Computed values

| Crystal | Space group | Functional | Density [g/cm³] | Energy above competing phases [meV/atom] | Cohesive energy [eV/atom] | States at Fermi level [per eV per atom] |
|---|---|---|---|---|---|---|
| Sc₃CBi | Pm3̄m | DFT (PBE) | 6.17 | -107 | 5.22 | 0.69 |